- intermetallic IrCuAl2 (space group Cmme, orthorhombic), after r2SCAN structural relaxation, unit cell with a < c < b: PBEsol mean Fermi velocity 5.46 ×10⁵ m/s
- amorphous InGaZnO4, In atom (neighbours O at 2.08, 2.09, 2.13, 2.26 and 2.27 Å; nearest metal Zn at 3.10 Å; 2.35 Å from the defect) at an O vacancy (charge +1; the missing O was bonded to 3 In and 1 Zn; nearest metals In at 2.1 Å, In at 2.3 Å, In at 2.4 Å, Zn at 2.4 Å and Zn at 3.0 Å): r²SCAN (remark: not checked against measurements; a learned potential made the glass; it may ionize in a larger cell; this method's Ga and In couplings were 30 to 70% too small in two measured radicals; the isotropic part lacks core polarization; this form is never the stable one in HSE06) isotropic ¹¹⁵In hyperfine coupling 360 MHz, principal ¹¹⁵In hyperfine value (smallest in size) 355 MHz, principal ¹¹⁵In hyperfine value (middle in size) 356 MHz, principal ¹¹⁵In hyperfine value (largest in size) 370 MHz
- tetragonal (P42/nmc) Hf0.5Zr0.5O2 with Dy on 6.25% of the cation sites and compensating vacancies on 1.56% of the O sites, stress-free, one quasi-random Hf15Zr15Dy2O63 cell: r2SCAN+rVV10 volume per cation site 33.43 Å³
- tetragonal (P42/nmc) ZrO2, clamped to the polar phase's (101) plane at -2% biaxial strain, in its own lowest orientation: r2SCAN+rVV10 effective coordination number of Zr 6.7, mean bond length of Zr 2.143 Å, effective coordination number of O 3.3, mean bond length of O 2.143 Å